Simulation summary

* BiBr4Te2 in P-1, atomically thin sheet, 1-layer-thick film: r2SCAN+D3(BJ) VBM depth below vacuum 6.76 eV